{"formula": "α-cristobalite SiO2(101) with 4.9 single silanols per nm²", "case": "reaction O-InEt2* + O3 → O-InEt(OOOEt)* (oxidant's insertion; following O-H* + InEt3 → O-InEt2* + C2H6; the grafted In is bonded to one O and one OH of the surface), 1.63 nm² cell", "xc": "r²SCAN+rVV10", "remark": "its electronic state is in doubt", "transition-state interatomic distance of the In–O bond made in the reaction [Å]": 2.25, "transition-state interatomic distance of the C–O bond made in the reaction [Å]": 2.54, "TS bond length of the In–C bond that is cleaved [Å]": 3.02, "lower limit of the transition-state imaginary frequency [1/cm]": 122}